{"formula": "hcp Mg", "sg": "P6₃/mmc", "xc": "PBE+D3(BJ)", "density of states within about 0.2 eV of the Fermi energy [states/eV per atom]": 0.375, "Fermi velocity averaged over the Fermi surface [10⁵ m/s]": 9.942}
{"formula": "In₃Te₄", "sg": "R3̄m", "xc": "DFT (LDA)", "density of states within about 0.2 eV of the Fermi energy [states/eV per atom]": 0.224}
{"formula": "Ca2N", "sg": "R-3m", "case": "(11-20) surface, 3.6 Å film", "xc": "r2SCAN+rVV10", "density of states within about 0.2 eV of the Fermi energy [states/eV per atom]": 0.399}
{"formula": "TiNiGe₂", "sg": "Pmn2₁", "case": "(100) surface plane, 7.7 Å thick layer", "xc": "DFT (r2SCAN)", "density of states within about 0.2 eV of the Fermi energy [states/eV per atom]": 0.589}
{"formula": "Ti₂GeSi₃", "sg": "P2/c", "case": "(001) surface plane, 8.6 Å thick layer", "xc": "RPBE", "density of states within about 0.2 eV of the Fermi energy [states/eV per atom]": 0.675}
{"formula": "Ti₂VN₃", "sg": "I4/mmm", "case": "(110) surface plane, 8.3 Å thick layer", "xc": "vdW-DF", "density of states within about 0.2 eV of the Fermi energy [states/eV per atom]": 0.602}
{"formula": "PbGe", "sg": "F4̄3m", "case": "(110) surface plane, 9.1 Å thick layer", "xc": "DFT (r2SCAN)", "remark": "doubtful", "density of states within about 0.2 eV of the Fermi energy [states/eV per atom]": 0.137}
{"formula": "PdAu₄", "sg": "C2/m", "case": "(001) surface plane, 6.0 Å thick layer", "xc": "DFT (PBEsol)", "density of states within about 0.2 eV of the Fermi energy [states/eV per atom]": 0.366}